Computed values

Within HSEsol, the (100) surface of Ti5Au2Al (I4/mmm) (10.0 Å film) is found to have an E_vac − EF of 4.09 eV.
alpha-Co2Si was studied in HISS, where its density of electronic states g(E) within roughly 0.4 eV on either side of the Fermi level equals 0.164 states/eV per atom, its spin polarisation of the electronic states near the Fermi level equals 28.11 % and its highest spin moment of any atom equals 1.568 μ_B.
Within r2SCAN, InGa3PAs3 (Pmm2, orthorhombic) is found to have a cell length a of 4.049 Å, a b lattice parameter of 8.086 Å and a c-axis length of 5.730 Å.
Within vdW-DF2, a neutral La vacancy (13-fold site) in La2RhPtZn4 (Amm2) (32-atom cell, from the pure elements) (remark: doubtful: it includes the strain energy of another functional's geometry) is found to have a ΔEf of 1.46 eV.
Within HISS, Mn on the Zn site (12-fold site) in Ti3Zn3N (Fd-3m, cubic) (1/12 substitution) is found to have a density of electronic states g(E) within roughly 0.4 eV on either side of the Fermi level of 0.286 states/eV per atom, a spin polarisation of the electronic states near the Fermi level of 10.07 %, a net spin magnetic moment per cell of 6.348 μ_B and a highest spin moment of any atom of 4.144 μ_B.
Within PBEsol, a neutral La interstitial in La2Cu6P3 (P31m, trigonal) (calculated in a cell of 33 atoms) is found to have a density of electronic states g(E) within roughly 0.4 eV on either side of the Fermi level of 0.334 states/eV per atom.
The (10-11) surface of Ti2SnO6 (P-31m) (12.4 Å film) was studied in optPBE-vdW, where its CBM depth below vacuum equals 5.12 eV.
CsCl-type NiAl was studied in r²SCAN+rVV10, where its density of electronic states g(E) within roughly 0.4 eV on either side of the Fermi level equals 0.427 states/eV per atom.
Within PBEsol, Cr on the W site in HfWRuC (P-6m2, hexagonal) (1/8 substitution) is found to have an energy of substitution of 0.42 eV.
Within mBJ, a neutral Ti vacancy (site 1 of 2) in SrCaTi2N4 (P4mm) (32-atom cell) (remark: doubtful) is found to have a net spin magnetic moment per cell of 4 μ_B.
A neutral missing Zn atom (next to 12 Zn) in VZn7 (Fm-3m, cubic) (calculated in a cell of 32 atoms) was studied in r²SCAN+D3(BJ)-ATM, where its density of electronic states g(E) within roughly 0.4 eV on either side of the Fermi level equals 0.387 states/eV per atom, its spin polarisation of the electronic states near the Fermi level equals -13.38 %, its net spin magnetic moment per cell equals 2.291 μ_B and its highest spin moment of any atom equals 1.387 μ_B.
LiCaCoH6(110) (F-43m, cubic) (t_film = 7.1 Å) was studied in HSE06, where its theoretical minimum vertical band gap equals 4.401 eV.
Within PBEsol, NbCo (P2_1/m, monoclinic) is found to have a density of electronic states g(E) within roughly 0.4 eV on either side of the Fermi level of 0.815 states/eV per atom.
Within HSE06, a neutral H interstitial defect in Y3PtAuAgIn3 (P3, trigonal) (calculated in a cell of 27 atoms) is found to have a density of electronic states g(E) within roughly 0.4 eV on either side of the Fermi level of 0.288 states/eV per atom.
Within r2SCAN, Ti5Ru6As (Immm, orthorhombic) is found to have a density of electronic states g(E) within roughly 0.4 eV on either side of the Fermi level of 0.530 states/eV per atom.
Within LDA, a neutral Mn vacancy (site 2 of 2) in MgMn2P2O8F2 (P1) (30-atom cell) is found to have a theoretical HOMO-LUMO energy gap ΔEHL of 0.138 eV.
Within HSE06, TiNi4Cu3 (I4/mmm) (remark: doubtful: it includes the strain energy of another functional's geometry) is found to have a formation enthalpy of -0.09 eV/atom.
Within r²SCAN+D3(BJ), Al on the Sn site (site 1 of 4) in Sn2SSe3 (P3m1, trigonal) (1/12 substitution) is found to have a theoretical widest DOS gap near the Fermi level EF of 0.615 eV and a theoretical HOMO-LUMO energy gap ΔEHL of 0.000 eV.
Cu2CdSiSe4 (Aem2, orthorhombic) was studied in PBEsol, where its formation enthalpy equals -0.27 eV/atom.
KMnTe2(100) (I-4m2, tetragonal) (t_film = 6.4 Å) was studied in HSE06, where its density of electronic states g(E) within roughly 0.2 eV on either side of the Fermi level equals 0.191 states/eV per atom and its highest spin moment of any atom equals 4.503 μ_B.
Within r2SCAN, B on the Ge site in rutile GeO2 (P4_2/mnm, tetragonal) (25% B substitution) is found to have a c-axis length of 2.792 Å, a doped-site bond distance d_avg, averaged over the 6 nearest neighbours of 2.007 Å and a ΔV_atom/V_atom of -0.144 %.
A neutral Y-on-Mn antisite defect in YMn2B2 (I4/mmm, tetragonal) (calculated in a cell of 25 atoms) was studied in HSEsol, where its density of electronic states g(E) within roughly 0.4 eV on either side of the Fermi level equals 0.327 states/eV per atom, its spin polarisation of the electronic states near the Fermi level equals -4.26 %, its net spin magnetic moment per cell equals 24.07 μ_B and its highest spin moment of any atom equals 3.128 μ_B.
Rh5InAl4 (P4/mmm, tetragonal) was studied in PBEsol, where its density of electronic states g(E) within roughly 0.4 eV on either side of the Fermi level equals 0.260 states/eV per atom.
Within Stillinger-Weber (force field), Cd2STe(010) (Pmc2_1, orthorhombic) (t_film = 22.5 Å) is found to have a γ_surf of 0.56 J m⁻².